Simulation summary

Crystal & Space group & Case & Method & Remark & ΔE_sub [eV] \\
\hline
Sc₂PBi & R3̄m & Hf incorporated on the Sc sublattice (HfSc), site fraction 1/14 & vdW-DF-cx & doubtful: it includes the strain energy of another functional's geometry & 0.7 \\
D022 TaPd3 & I4/mmm & Ti substituting for Pd (site 1 of 2), 1 in 27 & r2SCAN meta-GGA & - & 0.7 \\